Calculated properties

| formula | space group | case | method | electronic DOS in a window of about ±0.4 eV centered on the Fermi energy [states/eV per atom] |
|---|---|---|---|---|
| MnP-type PtSi | - | Bi_Pt, 1 in 16 | r2SCAN+SOC | 0.307 |
| V5W4 | I4/mmm | Mn_V (8-fold site), 1 in 15 | DFT (r2SCAN) | 0.932 |
| Hf2S8SnTa | P3m1 | La_Hf (site 2 of 2), 1 in 8 | HSE06+D3(BJ) | 0.209 |
| BiNb2Pd9 | P4/mmm | Sc_Nb, 1 in 4 | DFT (r2SCAN) | 0.511 |
| ordered SnS0.75Se0.75Te0.5 | Pm | - | HSE12s | 0.142 |
| Se10Sn3Ta2 | P-1 | Bi_Sn (site 1 of 2), 1 in 6 | HSE06+D3(BJ) | 0.172 |
| AuPd3Zn4 | P4/mmm | Hg_Au, 1 in 4 | DFT (LDA) | 0.287 |
| SrCa8Mg4 | C2/m | - | N12 | 1.048 |